transition-state theory on optB88-vdW//r²SCAN+rVV10 run on bare Ru(0001), imidazole adsorbed, 1.01 nm² cell (remark: not checked against measurements) finished: Arrhenius E_des for intact molecular desorption at 250 °C = 1.52 eV, 150 °C rate constant for desorption as the intact molecule, as log10(k/s⁻¹) = 0.5, 250 °C rate constant for desorption as the intact molecule, as log10(k/s⁻¹) = 4.0, 350 °C rate constant for desorption as the intact molecule, as log10(k/s⁻¹) = 6.3, 450 °C rate constant for desorption as the intact molecule, as log10(k/s⁻¹) = 8.0
transition-state theory on r²SCAN+rVV10 run on bare Cu(111), bis(ethylcyclopentadienyl)ruthenium adsorbed on a full inhibitor layer of (dimethylamino)dimethyl(octyl)silane (bound by SiMe2(nOct)(NMe2) → SiC12H28N* + ½ H2; 1.3 per nm²), 1.48 nm² cell (remark: not checked against measurements; with estimated vibrations) finished: Arrhenius E_des for intact molecular desorption at 250 °C = 0.64 eV, log10(ν_des / s⁻¹) for desorption of the intact molecule at 250 °C = 18.2, 150 °C rate constant for desorption as the intact molecule, as log10(k/s⁻¹) = 10.6, 250 °C rate constant for desorption as the intact molecule, as log10(k/s⁻¹) = 12.1, 350 °C rate constant for desorption as the intact molecule, as log10(k/s⁻¹) = 13.1
transition-state theory on optB88-vdW//r²SCAN+rVV10 run on clean (110) facet of W, tris(acetylacetonato)ruthenium adsorbed, in-plane cell area 1.48 nm² (remark: not checked against measurements; crowded by its periodic images; the adsorbed molecule has a nearly broken bond) finished: Arrhenius E_des for intact molecular desorption at 250 °C = 6.77 eV, 150 °C rate constant for desorption as the intact molecule, as log10(k/s⁻¹) = -55.6, 250 °C rate constant for desorption as the intact molecule, as log10(k/s⁻¹) = -40.2, 350 °C rate constant for desorption as the intact molecule, as log10(k/s⁻¹) = -29.7, 450 °C rate constant for desorption as the intact molecule, as log10(k/s⁻¹) = -22.2
transition-state theory on rev-vdW-DF2//r²SCAN+rVV10 run on bare TiN(100), MoCl5 adsorbed on a full inhibitor layer of imidazole (bound by imidazole → C3H3N2* + ½ H2; 3.9 per nm²), less one molecule per cell,, 1.78 nm² cell (remark: not checked against measurements; the inhibitors move aside, over an unknown barrier; with estimated vibrations) finished: Arrhenius E_des for intact molecular desorption at 400 °C = 3.99 eV, 250 °C rate constant for desorption as the intact molecule, as log10(k/s⁻¹) = -19.2, 400 °C rate constant for desorption as the intact molecule, as log10(k/s⁻¹) = -10.6, 550 °C rate constant for desorption as the intact molecule, as log10(k/s⁻¹) = -5.2
transition-state theory on optB88-vdW//r²SCAN+rVV10 run on amorphous HfO2 with 6.7 OH per nm², MoCl5 adsorbed on a full inhibitor layer of trimethoxy(propyl)silane (bound by Si(nPr)(OMe)3 + H* → SiC5H13O2* + CH4O; 2.5 per nm²), 1.19 nm² cell (remark: not checked against measurements; one patch of a glass that a learned potential made; with estimated vibrations) finished: Arrhenius E_des for intact molecular desorption at 400 °C = 0.68 eV, 250 °C rate constant for desorption as the intact molecule, as log10(k/s⁻¹) = 9.9, 400 °C rate constant for desorption as the intact molecule, as log10(k/s⁻¹) = 11.4, 550 °C rate constant for desorption as the intact molecule, as log10(k/s⁻¹) = 12.3
transition-state theory on r²SCAN+rVV10 run on a-Si₃N₄ slab terminated by NH₂ (4.3 nm⁻²) and NH (4.3 nm⁻²), tetrakis(dimethylamido)hafnium adsorbed on a full inhibitor layer of benzoic acid (bound by PhCOOH + NH2* → C7H5O2* + NH3; 4.3 per nm²), in-plane cell area 1.16 nm² (remark: not checked against measurements; one patch of a glass that a learned potential made; the slab has a lower form; with estimated vibrations) finished: Arrhenius E_des for intact molecular desorption at 250 °C = 0.65 eV, log10(ν_des / s⁻¹) for desorption of the intact molecule at 250 °C = 19.1, 150 °C rate constant for desorption as the intact molecule, as log10(k/s⁻¹) = 11.4, 250 °C rate constant for desorption as the intact molecule, as log10(k/s⁻¹) = 12.9
transition-state theory on optB88-vdW//r²SCAN+rVV10 run on amorphous SiO2 with 4.1 OH per nm², dicarbonyl(methylcyclopentadienyl)(nitrosyl)molybdenum adsorbed on a full inhibitor layer of acetic acid (bound by AcOH + OH* → C2H3O2* + H2O; 3.4 per nm²), 1.45 nm² cell (remark: not checked against measurements; one patch of a glass that a learned potential made; the slab has a lower form; with estimated vibrations) finished: Arrhenius E_des for intact molecular desorption at 250 °C = 0.85 eV, 150 °C rate constant for desorption as the intact molecule, as log10(k/s⁻¹) = 7.7, 250 °C rate constant for desorption as the intact molecule, as log10(k/s⁻¹) = 9.7, 350 °C rate constant for desorption as the intact molecule, as log10(k/s⁻¹) = 11.0
transition-state theory on HSE06-D3(BJ)//r²SCAN+rVV10 run on Mo native oxide, modeled as a-MoO₃ with 4.1 OH/nm², H2 adsorbed on a full inhibitor layer of bis(dimethylamino)dimethylsilane (bound by SiMe2(NMe2)2 + H* → SiC4H12N* + C2H7N; 2.0 per nm²), in-plane cell area 1.46 nm² (remark: r2SCAN+rVV10 missed its lab check on layers' densities and losses; one patch of a glass that a learned potential made) finished: Arrhenius E_des for intact molecular desorption at 250 °C = 0.06 eV, 150 °C rate constant for desorption as the intact molecule, as log10(k/s⁻¹) = 12.5, 250 °C rate constant for desorption as the intact molecule, as log10(k/s⁻¹) = 12.6, 350 °C rate constant for desorption as the intact molecule, as log10(k/s⁻¹) = 12.7, 450 °C rate constant for desorption as the intact molecule, as log10(k/s⁻¹) = 12.7
transition-state theory on HSE06-D3(BJ)//r²SCAN+rVV10 run on OH-terminated amorphous Ta₂O₅ (4.7 OH nm⁻²), MoCl5 adsorbed on a full inhibitor layer of trimethoxy(propyl)silane (bound by Si(nPr)(OMe)3 + H* → SiC5H13O2* + CH4O; 1.6 per nm²), in-plane cell area 1.27 nm² (remark: not checked against measurements; one patch of a glass that a learned potential made; the slab has a lower form; with estimated vibrations) finished: Arrhenius E_des for intact molecular desorption at 400 °C = 1.27 eV, 250 °C rate constant for desorption as the intact molecule, as log10(k/s⁻¹) = 5.4, 400 °C rate constant for desorption as the intact molecule, as log10(k/s⁻¹) = 8.1, 550 °C rate constant for desorption as the intact molecule, as log10(k/s⁻¹) = 9.8
transition-state theory on optB88-vdW//r²SCAN+rVV10 run on bare Ir(111), MoCl5 adsorbed on a full inhibitor layer of aniline (bound by aniline → aniline*; 1.3 per nm²), 1.59 nm² cell (remark: not checked against measurements; with estimated vibrations) finished: Arrhenius E_des for intact molecular desorption at 400 °C = 3.75 eV, 250 °C rate constant for desorption as the intact molecule, as log10(k/s⁻¹) = -17.0, 400 °C rate constant for desorption as the intact molecule, as log10(k/s⁻¹) = -9.0, 550 °C rate constant for desorption as the intact molecule, as log10(k/s⁻¹) = -3.9
transition-state theory on rev-vdW-DF2//r²SCAN+rVV10 run on model of the native oxide film on cobalt, wurtzite CoO(0001) with bridging OH at a surface density of 5.7 nm⁻², Hf(NO3)4 adsorbed, in-plane cell area 1.40 nm² (remark: not checked against measurements; includes a rearrangement of the surface; the adsorbed molecule has a nearly broken bond; this method nearly closes the oxide's gap) finished: Arrhenius E_des for intact molecular desorption at 250 °C = 2.27 eV, 150 °C rate constant for desorption as the intact molecule, as log10(k/s⁻¹) = -8.8, 250 °C rate constant for desorption as the intact molecule, as log10(k/s⁻¹) = -3.6, 350 °C rate constant for desorption as the intact molecule, as log10(k/s⁻¹) = -0.1, 450 °C rate constant for desorption as the intact molecule, as log10(k/s⁻¹) = 2.4
transition-state theory on r²SCAN+rVV10 run on Mo(110) with a (2×1) overlayer of 0.5 ML O in threefold hollow sites, HfCl4 adsorbed on a full inhibitor layer of (dimethylamino)trimethylsilane (bound by SiMe3(NMe2) → SiC3H9* + C2H6N*; 1.1 per nm²), less one molecule per cell,, in-plane cell area 1.82 nm² (remark: not checked against measurements; with estimated vibrations) finished: Arrhenius E_des for intact molecular desorption at 250 °C = 2.47 eV, log10(ν_des / s⁻¹) for desorption of the intact molecule at 250 °C = 17.4, 150 °C rate constant for desorption as the intact molecule, as log10(k/s⁻¹) = -12.1, 250 °C rate constant for desorption as the intact molecule, as log10(k/s⁻¹) = -6.5, 350 °C rate constant for desorption as the intact molecule, as log10(k/s⁻¹) = -2.6
transition-state theory on r²SCAN+rVV10 run on hydrogen-passivated Si₀.₅Ge₀.₅(100)-(2×1) surface with a single H on every dimer atom, MoCl5 adsorbed, in-plane cell area 1.22 nm² (remark: not checked against measurements; one random arrangement of the alloy) finished: Arrhenius E_des for intact molecular desorption at 250 °C = 0.73 eV, log10(ν_des / s⁻¹) for desorption of the intact molecule at 250 °C = 16.6, 150 °C rate constant for desorption as the intact molecule, as log10(k/s⁻¹) = 7.9, 250 °C rate constant for desorption as the intact molecule, as log10(k/s⁻¹) = 9.6, 350 °C rate constant for desorption as the intact molecule, as log10(k/s⁻¹) = 10.7, 450 °C rate constant for desorption as the intact molecule, as log10(k/s⁻¹) = 11.5